Compound & Symmetry & Case & Method & Lowest optical phonon at Γ (negative if imaginary) by a learned potential [cm⁻¹] & Highest phonon at Γ without the LO shift by a learned potential [cm⁻¹] & Lowest phonon among the waves that double the cell (negative if imaginary) by a learned potential [cm⁻¹] & Most imaginary phonon (negative, or 0 if there is none) by a learned potential [cm⁻¹] & Top of the phonon spectrum by a learned potential [cm⁻¹] \\
\hline
SrZn$_{3}$P$_{3}$ & #223 & element: Sr & a learned potential, harmonic, on a structure that the potential relaxed and DFT didn't & -49 & 392 & -46 & -50 & 392 \\
BaVO$_{3}$F & #62 & - & a learned potential, harmonic, on a structure that the potential relaxed and DFT didn't & -43 & 963 & -31 & -43 & 1018 \\